Relaxed structures from a DFT study of Zn on Ga's site at the Ga core of the Lomer edge dislocation in GaP (F-43m)

They can include metastable forms and reference structures, such as a clean host or a free molecule. Learned potentials proposed many of the starting structures, and made any amorphous part.

The defect in the dipole's cell (Ga279P280Zn, net moment 1 μB), relaxed in r2SCAN:
560
Lattice="19.1433 -19.3605 -1.9294 19.1434 19.3605 1.9258 0 0 15.4207" pbc="T T T"
Ga 19.169 -17.296 -0.001
P 17.374 -15.854 -0.001
P 21.187 -15.916 -0.002
Ga 19.665 -11.764 -0.002
Ga 23.497 -11.802 -0.002
Ga 15.914 -11.672 -0.001
Ga 12.149 -11.514 0
P 25.492 -10.456 -0.001
P 21.599 -10.382 -0.002
P 10.209 -10.26 0.001
P 14.08 -10.264 0
P 17.823 -10.334 -0.002
Ga 8.29 -6.437 0.008
Ga 12.126 -6.425 0.005
Ga 15.883 -6.316 0.002
Ga 19.6 -6.218 -0.001
Ga 23.459 -6.203 -0.002
Ga 27.385 -6.131 -0.002
Ga 31.316 -6.132 -0.002
P 10.201 -5.183 0.015
P 6.458 -5.038 0.015
P 13.962 -5.034 0.01
P 17.661 -4.839 -0.001
P 21.474 -4.824 -0.001
P 25.362 -4.769 -0.001
P 33.34 -4.77 -0.002
P 29.351 -4.674 -0.002
Ga 11.437 -1.179 0.038
Ga 5.318 -0.783 0.011
Ga 15.102 -0.787 0.002
Ga 1.463 -0.709 0.003
Ga 18.952 -0.71 -0.001
Ga 22.84 -0.666 -0.001
Ga 35.863 -0.666 -0.003
Ga 26.78 -0.58 -0.002
Ga 31.924 -0.58 -0.002
Ga 9.02 -1.138 0.054
P 18.786 -18.643 1.926
Ga 17.594 -14.499 1.927
Ga 21.399 -14.548 1.926
P 23.408 -13.198 1.926
P 19.551 -13.129 1.926
P 15.84 -12.995 1.927
Ga 10.21 -8.974 1.93
Ga 14.074 -8.974 1.928
Ga 17.832 -8.998 1.927
Ga 21.607 -8.992 1.926
Ga 25.486 -9.023 1.926
Ga 29.351 -9.029 1.926
P 8.27 -7.719 1.934
P 12.144 -7.712 1.931
P 15.952 -7.629 1.929
P 19.694 -7.588 1.926
P 23.535 -7.608 1.926
P 27.415 -7.568 1.926
Ga 10.21 -3.886 1.932
Ga 6.572 -3.712 1.933
Ga 13.849 -3.717 1.931
Ga 17.474 -3.482 1.927
Ga 21.294 -3.448 1.926
Ga 25.235 -3.368 1.926
Ga 33.467 -3.369 1.925
Ga 29.351 -3.236 1.926
P 8.453 -2.432 1.933
P 11.966 -2.437 1.943
P 4.916 -2.127 1.931
P 15.502 -2.127 1.928
P 19.289 -2.061 1.927
P 23.151 -2.03 1.927
P 35.552 -2.03 1.925
P 27.159 -1.925 1.926
P 31.544 -1.925 1.926
Ga 12.562 1.842 1.932
Ga 7.867 1.851 1.938
Ga 3.888 2.022 1.931
Ga 16.532 2.019 1.928
Ga 20.392 2.062 1.927
Ga 24.165 2.122 1.926
Ga 34.54 2.124 1.925
Ga 27.701 2.565 1.926
Ga 31.003 2.565 1.925
P 10.21 2.993 1.929
P 5.994 3.338 1.929
P 14.427 3.338 1.929
P 18.376 3.445 1.928
P 22.187 3.504 1.926
P 25.758 3.768 1.926
P 32.946 3.768 1.925
P 29.352 4.113 1.926
Ga 8.27 7.426 1.93
Ga 12.146 7.424 1.93
Ga 16.066 7.56 1.929
Ga 19.896 7.595 1.927
Ga 23.646 7.685 1.927
Ga 27.413 7.846 1.926
P 10.208 8.885 1.929
P 14.068 8.904 1.929
P 17.962 8.98 1.928
P 21.737 9.026 1.927
P 25.48 9.093 1.928
Ga 23.675 13.042 1.929
Ga 19.955 13.139 1.928
Ga 16.098 13.156 1.927
P 18.084 14.536 1.928
P 21.896 14.518 1.93
Ga 19.169 -17.296 3.853
P 17.375 -15.854 3.854
P 21.187 -15.915 3.854
Ga 19.666 -11.766 3.854
Ga 23.497 -11.802 3.854
Ga 15.914 -11.673 3.855
Ga 12.15 -11.515 3.855
P 25.492 -10.455 3.853
P 21.6 -10.382 3.854
P 10.209 -10.264 3.855
P 14.08 -10.266 3.855
P 17.825 -10.337 3.855
Ga 8.293 -6.422 3.855
Ga 12.125 -6.419 3.855
Ga 15.88 -6.312 3.855
Ga 19.601 -6.219 3.854
Ga 23.459 -6.203 3.854
Ga 27.385 -6.132 3.853
Ga 31.317 -6.132 3.853
P 10.207 -5.17 3.855
P 6.461 -5.026 3.856
P 13.96 -5.028 3.855
P 17.662 -4.84 3.854
P 21.474 -4.824 3.854
P 25.363 -4.77 3.854
P 33.34 -4.77 3.853
P 29.351 -4.675 3.853
Ga 9.002 -1.181 3.855
Ga 11.424 -1.185 3.856
Ga 5.323 -0.781 3.856
Ga 15.098 -0.787 3.855
Ga 1.464 -0.709 3.856
Ga 18.953 -0.711 3.854
Ga 22.84 -0.666 3.854
Ga 35.863 -0.665 3.852
Ga 26.78 -0.579 3.854
Ga 31.923 -0.579 3.853
P 7.429 0.519 3.855
P 12.992 0.518 3.855
P 3.52 0.672 3.856
P 16.898 0.671 3.854
P 20.774 0.716 3.855
P 24.655 0.797 3.854
P 34.05 0.798 3.853
P 28.233 1.289 3.854
P 30.471 1.289 3.853
Ga 10.209 4.464 3.855
Ga 6.155 4.726 3.856
Ga 14.264 4.722 3.855
Ga 18.162 4.811 3.855
Ga 21.966 4.858 3.854
Ga 25.659 5.087 3.854
Ga 33.046 5.087 3.853
Ga 29.353 5.357 3.853
P 8.25 5.976 3.855
P 12.168 5.975 3.855
P 16.153 6.162 3.855
P 20.01 6.231 3.854
P 23.72 6.363 3.854
P 27.419 6.566 3.853
P 31.285 6.566 3.853
Ga 14.072 10.336 3.855
Ga 17.954 10.368 3.855
Ga 21.729 10.363 3.855
Ga 25.484 10.381 3.856
P 23.61 11.732 3.857
P 12.144 11.792 3.855
P 16.024 11.752 3.855
P 19.866 11.772 3.855
Ga 18.264 15.912 3.855
Ga 22.085 15.879 3.856
P 20.27 17.3 3.855
P 18.787 -18.642 5.781
Ga 17.595 -14.499 5.782
Ga 21.4 -14.548 5.781
P 23.41 -13.2 5.782
P 19.552 -13.13 5.783
P 15.84 -12.995 5.783
Ga 10.21 -8.974 5.781
Ga 14.074 -8.974 5.781
Ga 17.832 -8.998 5.781
Ga 21.607 -8.992 5.782
Ga 25.487 -9.024 5.781
Ga 29.351 -9.03 5.78
P 8.27 -7.719 5.777
P 12.144 -7.713 5.779
P 15.952 -7.629 5.78
P 19.694 -7.588 5.782
P 23.536 -7.608 5.781
P 27.416 -7.569 5.781
Ga 10.21 -3.886 5.778
Ga 6.572 -3.712 5.778
Ga 13.849 -3.717 5.779
Ga 17.474 -3.482 5.782
Ga 21.294 -3.448 5.781
Ga 25.235 -3.368 5.782
Ga 33.467 -3.369 5.78
Ga 29.351 -3.236 5.781
P 8.454 -2.432 5.777
P 11.966 -2.437 5.768
P 4.916 -2.126 5.78
P 15.502 -2.127 5.782
P 19.289 -2.061 5.782
P 23.151 -2.03 5.782
P 35.552 -2.03 5.78
P 27.159 -1.925 5.781
P 31.544 -1.925 5.781
Ga 12.562 1.842 5.778
Ga 7.867 1.852 5.772
Ga 3.888 2.022 5.781
Ga 16.532 2.019 5.781
Ga 20.392 2.062 5.782
Ga 24.166 2.123 5.782
Ga 34.54 2.124 5.78
Ga 27.701 2.565 5.782
Ga 31.003 2.565 5.78
P 10.21 2.993 5.781
P 5.994 3.338 5.782
P 14.427 3.338 5.781
P 18.376 3.445 5.782
P 22.187 3.504 5.782
P 25.759 3.768 5.781
P 32.946 3.769 5.781
P 29.352 4.114 5.781
Ga 8.27 7.426 5.781
Ga 12.146 7.424 5.781
Ga 16.065 7.56 5.781
Ga 19.895 7.595 5.782
Ga 23.645 7.683 5.782
Ga 27.412 7.844 5.781
P 10.209 8.886 5.782
P 14.068 8.904 5.782
P 17.962 8.979 5.781
P 21.737 9.025 5.782
P 25.478 9.09 5.781
Ga 19.958 13.141 5.782
Ga 23.683 13.051 5.782
Ga 16.099 13.157 5.783
P 18.085 14.536 5.782
P 21.899 14.521 5.782
Ga 19.171 -17.296 7.708
P 17.376 -15.854 7.71
P 21.191 -15.916 7.709
Ga 19.665 -11.764 7.71
Ga 23.497 -11.802 7.709
Ga 15.914 -11.672 7.71
Ga 12.149 -11.514 7.71
P 25.492 -10.456 7.708
P 21.6 -10.382 7.71
P 10.209 -10.26 7.71
P 14.08 -10.264 7.709
P 17.824 -10.334 7.711
Ga 8.29 -6.437 7.703
Ga 12.126 -6.426 7.705
Ga 15.884 -6.317 7.707
Ga 19.6 -6.218 7.71
Ga 23.459 -6.203 7.709
Ga 27.385 -6.132 7.709
Ga 31.316 -6.133 7.708
P 10.201 -5.183 7.696
P 6.458 -5.037 7.697
P 13.962 -5.035 7.699
P 17.661 -4.838 7.71
P 21.474 -4.824 7.709
P 25.362 -4.77 7.709
P 33.34 -4.77 7.708
P 29.351 -4.674 7.708
Ga 11.437 -1.18 7.674
Ga 9.02 -1.138 7.656
Ga 5.318 -0.783 7.7
Ga 15.102 -0.788 7.708
Ga 1.463 -0.709 7.71
Ga 18.952 -0.71 7.709
Ga 22.84 -0.666 7.71
Ga 35.863 -0.665 7.707
Ga 26.78 -0.58 7.709
Ga 31.924 -0.579 7.709
P 7.422 0.526 7.701
P 12.998 0.521 7.705
P 3.52 0.673 7.71
P 16.898 0.673 7.709
P 20.774 0.717 7.71
P 24.654 0.797 7.709
P 34.051 0.799 7.708
P 28.233 1.289 7.709
P 30.471 1.289 7.708
Ga 10.209 4.473 7.7
Ga 6.159 4.725 7.708
Ga 14.267 4.728 7.705
Ga 18.163 4.812 7.709
Ga 21.967 4.858 7.709
Ga 25.659 5.087 7.709
Ga 33.046 5.087 7.709
Ga 29.353 5.357 7.709
P 8.25 5.98 7.708
P 12.169 5.978 7.707
P 16.155 6.165 7.708
P 20.011 6.231 7.709
P 23.72 6.364 7.709
P 27.42 6.566 7.709
P 31.285 6.566 7.709
Ga 14.072 10.335 7.71
Ga 17.953 10.367 7.71
Ga 21.729 10.363 7.709
Ga 25.484 10.381 7.707
P 23.61 11.732 7.707
P 12.144 11.791 7.71
P 16.023 11.751 7.71
P 19.865 11.771 7.709
Ga 18.264 15.912 7.71
Ga 22.085 15.88 7.708
P 20.27 17.3 7.709
P 18.786 -18.641 9.637
Ga 17.595 -14.499 9.637
Ga 21.402 -14.548 9.637
P 23.411 -13.201 9.636
P 19.553 -13.13 9.637
P 15.84 -12.994 9.637
Ga 10.211 -8.974 9.638
Ga 14.075 -8.974 9.636
Ga 17.828 -8.994 9.639
Ga 21.606 -8.992 9.637
Ga 25.487 -9.024 9.636
Ga 29.351 -9.03 9.636
P 8.27 -7.718 9.634
P 12.145 -7.711 9.635
P 15.948 -7.623 9.64
P 19.693 -7.587 9.637
P 23.535 -7.608 9.637
P 27.415 -7.569 9.636
Ga 10.228 -3.944 9.641
Ga 6.544 -3.747 9.626
Ga 13.843 -3.722 9.616
Ga 17.466 -3.479 9.637
Ga 21.292 -3.448 9.637
Ga 25.234 -3.368 9.637
Ga 33.467 -3.369 9.635
Ga 29.351 -3.236 9.636
P 8.471 -2.478 9.553
P 11.935 -2.461 9.569
P 4.915 -2.133 9.627
P 15.491 -2.123 9.64
P 19.284 -2.061 9.637
P 23.149 -2.031 9.637
P 35.553 -2.03 9.635
P 27.158 -1.926 9.636
P 31.544 -1.925 9.636
Ga 12.563 1.846 9.624
Ga 7.898 1.867 9.597
Ga 3.896 2.024 9.631
Ga 16.528 2.023 9.634
Ga 20.391 2.062 9.637
Ga 24.165 2.123 9.637
Ga 34.541 2.124 9.636
Ga 27.701 2.565 9.637
Ga 31.004 2.565 9.635
P 10.214 3.008 9.629
P 6.006 3.335 9.638
P 14.424 3.346 9.63
P 18.374 3.446 9.637
P 22.186 3.504 9.637
P 25.758 3.768 9.637
P 32.947 3.768 9.636
P 29.353 4.113 9.636
Ga 8.271 7.426 9.636
Ga 12.146 7.422 9.637
Ga 16.064 7.557 9.638
Ga 19.896 7.595 9.637
Ga 23.646 7.685 9.637
Ga 27.413 7.846 9.636
P 10.209 8.885 9.637
P 14.068 8.902 9.638
P 17.961 8.978 9.637
P 21.737 9.025 9.637
P 25.479 9.093 9.635
Ga 23.675 13.043 9.634
Ga 19.955 13.138 9.636
Ga 16.098 13.156 9.638
P 18.084 14.536 9.637
P 21.896 14.518 9.633
Ga 19.171 -17.296 11.565
P 17.376 -15.854 11.565
P 21.191 -15.916 11.564
Ga 19.665 -11.764 11.565
Ga 23.497 -11.802 11.564
Ga 15.913 -11.672 11.565
Ga 12.149 -11.514 11.565
P 25.492 -10.456 11.564
P 21.6 -10.382 11.564
P 10.209 -10.26 11.566
P 14.079 -10.263 11.565
P 17.824 -10.335 11.565
Ga 8.285 -6.443 11.566
Ga 12.139 -6.431 11.565
Ga 15.871 -6.303 11.565
Ga 19.598 -6.218 11.564
Ga 23.458 -6.203 11.564
Ga 27.385 -6.132 11.564
Ga 31.316 -6.133 11.564
P 10.205 -5.199 11.566
P 6.461 -5.032 11.566
P 13.95 -5.01 11.565
P 17.658 -4.837 11.565
P 21.472 -4.824 11.564
P 25.361 -4.77 11.564
P 33.34 -4.77 11.563
P 29.351 -4.675 11.564
Ga 8.465 -1.436 11.566
Zn 11.941 -1.414 11.567
Ga 5.263 -0.809 11.566
Ga 15.106 -0.767 11.566
Ga 1.456 -0.715 11.566
Ga 18.955 -0.711 11.565
Ga 22.84 -0.666 11.565
Ga 35.863 -0.667 11.563
Ga 26.78 -0.58 11.564
Ga 31.924 -0.58 11.564
P 7.434 0.576 11.566
P 12.985 0.577 11.565
P 3.513 0.685 11.566
P 16.905 0.68 11.565
P 20.775 0.717 11.565
P 24.655 0.797 11.564
P 34.051 0.799 11.563
P 28.234 1.289 11.565
P 30.471 1.289 11.563
Ga 10.206 4.471 11.566
Ga 6.162 4.725 11.566
Ga 14.262 4.72 11.565
Ga 18.161 4.811 11.565
Ga 21.966 4.859 11.565
Ga 25.659 5.087 11.564
Ga 33.046 5.088 11.563
Ga 29.353 5.357 11.564
P 8.251 5.98 11.566
P 12.167 5.975 11.565
P 16.152 6.161 11.565
P 20.01 6.23 11.565
P 23.72 6.364 11.564
P 27.42 6.567 11.564
P 31.285 6.567 11.564
Ga 14.071 10.334 11.566
Ga 17.952 10.366 11.565
Ga 21.729 10.362 11.565
Ga 25.484 10.38 11.563
P 23.61 11.732 11.564
P 12.144 11.791 11.565
P 16.023 11.751 11.565
P 19.865 11.771 11.564
Ga 18.262 15.91 11.565
Ga 22.077 15.87 11.561
P 20.271 17.299 11.563
P 18.787 -18.642 13.492
Ga 17.594 -14.499 13.493
Ga 21.4 -14.548 13.492
P 23.41 -13.2 13.491
P 19.552 -13.13 13.492
P 15.839 -12.994 13.492
Ga 10.21 -8.974 13.493
Ga 14.075 -8.974 13.494
Ga 17.828 -8.994 13.491
Ga 21.606 -8.992 13.492
Ga 25.487 -9.024 13.492
Ga 29.351 -9.03 13.492
P 8.27 -7.718 13.497
P 12.145 -7.711 13.496
P 15.948 -7.623 13.49
P 19.693 -7.587 13.492
P 23.535 -7.608 13.492
P 27.415 -7.569 13.491
Ga 10.228 -3.944 13.49
Ga 6.543 -3.747 13.506
Ga 13.843 -3.722 13.513
Ga 17.466 -3.48 13.492
Ga 21.291 -3.448 13.492
Ga 25.234 -3.368 13.492
Ga 33.466 -3.369 13.491
Ga 29.35 -3.236 13.491
P 4.915 -2.133 13.505
P 15.491 -2.123 13.491
P 19.284 -2.061 13.493
P 23.149 -2.031 13.492
P 35.553 -2.03 13.49
P 27.158 -1.926 13.491
P 31.544 -1.925 13.491
Ga 12.564 1.846 13.507
Ga 7.898 1.867 13.534
Ga 3.896 2.024 13.502
Ga 16.528 2.023 13.496
Ga 20.392 2.062 13.493
Ga 24.166 2.123 13.492
Ga 34.541 2.124 13.491
Ga 27.702 2.565 13.492
Ga 31.003 2.565 13.491
P 10.214 3.008 13.502
P 6.006 3.335 13.493
P 14.425 3.346 13.501
P 18.375 3.445 13.494
P 22.187 3.504 13.492
P 25.759 3.768 13.492
P 32.947 3.768 13.491
P 29.353 4.114 13.491
Ga 8.271 7.426 13.495
Ga 12.146 7.422 13.494
Ga 16.064 7.557 13.493
Ga 19.895 7.594 13.492
Ga 23.646 7.685 13.492
Ga 27.413 7.846 13.492
P 10.209 8.885 13.494
P 14.068 8.902 13.493
P 17.961 8.978 13.492
P 21.736 9.025 13.492
P 25.48 9.093 13.492
Ga 23.675 13.043 13.492
Ga 19.955 13.137 13.492
Ga 16.098 13.155 13.493
P 18.085 14.535 13.493
P 21.897 14.519 13.492
P 8.47 -2.478 13.579
P 11.935 -2.461 13.564
P 7.422 0.526 15.43
P 12.999 0.522 15.426
P 3.52 0.673 15.423
P 16.898 0.673 15.42
P 20.774 0.717 15.42
P 24.654 0.797 15.419
P 34.051 0.799 15.418
P 28.233 1.289 15.42
P 30.471 1.289 15.418
Ga 10.209 4.473 15.431
Ga 6.159 4.725 15.424
Ga 14.267 4.728 15.426
Ga 18.163 4.812 15.421
Ga 21.967 4.859 15.42
Ga 25.659 5.087 15.419
Ga 33.046 5.088 15.418
Ga 29.353 5.357 15.419
P 8.249 5.98 15.424
P 12.169 5.978 15.424
P 16.156 6.165 15.423
P 20.011 6.231 15.42
P 23.721 6.365 15.42
P 27.42 6.567 15.419
P 31.285 6.567 15.419
Ga 14.072 10.334 15.421
Ga 17.952 10.366 15.42
Ga 21.728 10.362 15.42
Ga 25.484 10.38 15.421
P 23.61 11.732 15.42
P 12.144 11.791 15.421
P 16.023 11.751 15.421
P 19.865 11.771 15.42
Ga 18.262 15.91 15.421
Ga 22.077 15.87 15.423
P 20.271 17.299 15.421
